{"formula": "tetragonal Ag₃NaCl₃Br", "sg": "P4/mmm", "xc": "AM05", "hole effective mass mh* harmonically averaged over directions [mₑ]": 0.550, "max. Γ phonon freq. (computed cell) [cm-1]": 201.0, "mixing enthalpy with respect to Pm-3m Na₄Cl₃Br and Pm-3m Ag₄Cl₃Br [meV/atom]": 4.513}
{"formula": "hexagonal KGeP", "sg": "P6₃mc", "xc": "DFT (PBEsol)", "hole effective mass mh* harmonically averaged over directions [mₑ]": 0.326, "G_Hill [GPa]": 26.47, "Young's modulus (Voigt–Reuss–Hill average) [GPa]": 65.03, "elastic stiffness coefficient c11 [GPa]": 85.43, "elastic stiffness coefficient c12 [GPa]": 25.28}